DFT results

pristine molybdenum (110) substrate, C atom (bonded to 3 H and C) of intact adsorbed EtSH, adsorbed at a surface density of 0.89 × 10¹⁴ per cm² by r²SCAN on r²SCAN+rVV10 geometries (remark: at best metastable, as a reacted form is lower) => ground-state Bader charge of C 0.01 e
beta-Si3N4 in P63/m, C on Si's site next to a vacancy of N, charge -1, on the N site with 3 Si at 1.73 to 1.74 Å, atom: C with 3 N at 1.55 to 1.56 Å, part of the defect by r²SCAN (remark: the vacancy's electrons may be shared out unevenly) => ground-state Bader charge of C 0.56 e
Ir(111) surface with a 1/4 ML (2×2) oxygen overlayer in fcc hollow sites, C atom (in C5H5; bonded to H and 2 C, and to Ir of the surface; one of 5 alike) of the adsorbed product of the step RuCp2 → Ru(C5H5)* + C5H5*, adsorbed at a surface density of 0.98 × 10¹⁴ per cm² by r²SCAN on r²SCAN+rVV10 geometries (remark: the product may have lower forms) => ground-state Bader charge of C -0.11 e, Q_Bader of C (final state, incl. core-hole charge) -1.17 e, core-hole-induced increase in the adsorbate's Bader electron count (overestimates CT) 0.89, spread of initial-state C 1s binding-energy shifts over like sites (maximum minus minimum) 0.45 eV
Ru(0001)-(2×2) with 0.25 ML of O in hcp sites, C atom (bonded to 3 H and N; one of 6 alike) of intact adsorbed SiH(NMe2)3, adsorbed at a surface density of 0.99 × 10¹⁴ per cm² by r²SCAN on r²SCAN+rVV10 geometries (remark: at best metastable, as a reacted form is lower) => ground-state Bader charge of C 0.38 e, spread of initial-state C 1s binding-energy shifts over like sites (maximum minus minimum) 0.30 eV
amorphous SiO2 with 4.1 OH per nm², C atom (in CH3; bonded to 3 H, and to O of the surface) of reacted CH2 (turned into CH3 (with H from the slab, on O)), coverage 0.69 per nm² by r²SCAN on r²SCAN+rVV10 geometries (remark: one small patch, and a learned potential made the glass; the surface is metastable, as it has a lower form; other products may be lower) => ground-state Bader charge of C 0.47 e, Q_Bader of C (final state, incl. core-hole charge) -0.58 e, core-hole-induced increase in the adsorbate's Bader electron count (overestimates CT) 0.58
bare amorphous InGaZnO4, C atom (in C9H17N2Zr; bonded to 3 H and N; one of 4 alike) of reacted ZrCp(NMe2)3 (split into C9H17N2Zr (on O and Zn) and C2H6N (on Ga)), coverage 0.86 per nm² by r²SCAN on r²SCAN+rVV10 geometries (remark: one small patch, and a learned potential made the glass; other products may be lower) => ground-state Bader charge of C 0.23 e, Q_Bader of C (final state, incl. core-hole charge) -0.81 e, core-hole-induced increase in the adsorbate's Bader electron count (overestimates CT) 0.16, spread of initial-state C 1s binding-energy shifts over like sites (maximum minus minimum) 0.29 eV
pristine rhodium (111) substrate, C atom (bonded to H, O and 2 C) of intact adsorbed iPrOH, adsorbed at a surface density of 1.01 × 10¹⁴ per cm² by r²SCAN on r²SCAN+rVV10 geometries => ground-state Bader charge of C 0.46 e, Q_Bader of C (final state, incl. core-hole charge) -0.62 e, core-hole-induced increase in the adsorbate's Bader electron count (overestimates CT) 0.39
bare RuAl(110), C atom (in C2H5; bonded to 2 H and C, and to 2 Ru of the surface; one of 2 alike) of reacted GaEt3 (split into C2H5Ga (on Al and Ru) and 2 × C2H5 (on Ru)), coverage 1.00 per nm² by r²SCAN on r²SCAN+rVV10 geometries (remark: other products may be lower) => ground-state Bader charge of C -0.39 e, Q_Bader of C (final state, incl. core-hole charge) -1.17 e, core-hole-induced increase in the adsorbate's Bader electron count (overestimates CT) 0.80
bare monoclinic HfO2(-111), C atom (in C5HF6O2; bonded to O and 2 C; one of 2 alike) of reacted hexafluoroacetylacetone (enol) (split into C5HF6O2 (on Hf) and H (on O)), coverage 0.76 per nm² by r²SCAN on r²SCAN+rVV10 geometries (remark: other products may be lower; less sure, as electrons probably drifted into a level that the hole pulls down) => Q_Bader of C (final state, incl. core-hole charge) -0.19 e, core-hole-induced increase in the adsorbate's Bader electron count (overestimates CT) 0.30
clean (001)-oriented C54 TiSi₂ surface, C atom (in C2H6N; bonded to 3 H and N; one of 2 alike) of reacted Ta(NMe2)5 (split into C8H24N4Ta (on Si and Ti) and C2H6N (on Ti)), adsorbed at a surface density of 0.64 × 10¹⁴ per cm² by r²SCAN on r²SCAN+rVV10 geometries (remark: the thin slab distorts; the surface is metastable, as it has a lower form; other products may be lower) => ground-state Bader charge of C 0.33 e, Q_Bader of C (final state, incl. core-hole charge) -0.78 e, core-hole-induced increase in the adsorbate's Bader electron count (overestimates CT) 0.51, spread of initial-state C 1s binding-energy shifts over like sites (maximum minus minimum) 0.11 eV
bare TiN(100), C atom (bonded to 3 H and N; one of 2 alike) of intact adsorbed HNMe2, coverage 0.86 per nm² by r²SCAN on r²SCAN+rVV10 geometries => ground-state Bader charge of C 0.34 e, spread of initial-state C 1s binding-energy shifts over like sites (maximum minus minimum) 0.06 eV
AlN(101̄0) fully covered with Al-NH₂ and N-H groups (one NH₂ per top Al, one H per top N), C atom (in C4H10AlO; bonded to 3 H and Al) of the adsorbed product of the step N-H* + AlMe2(OiPr) → N-AlMe(OiPr)* + CH4, adsorbed at a surface density of 1.08 × 10¹⁴ per cm² by r²SCAN on r²SCAN+rVV10 geometries (remark: the product may have lower forms) => ground-state Bader charge of C -0.59 e, Q_Bader of C (final state, incl. core-hole charge) -1.35 e, core-hole-induced increase in the adsorbate's Bader electron count (overestimates CT) 0.15